a-Al2O3 with OH coverage of 7.2 nm⁻², Al atom (in C2H6Al; bonded to 2 C, and to 2 O of the surface) of the adsorbed product of the step O-H* + AlMe3 → O-AlMe2* + CH4, adsorbed at a surface density of 0.90 × 10¹⁴ per cm² by HSE06 ΔSCF on r2SCAN+rVV10 geometries (remark: its lab check passed, but had no case like this; one small patch, and a learned potential made the glass; the surface is metastable, as it has a lower form; its calibration, in a metal, may not carry over; the product may have lower forms) -> core-level Al 2p3/2 binding energy (from the vacuum level of the adsorbate-free surface, calibrated to one measured line) 78.55 eV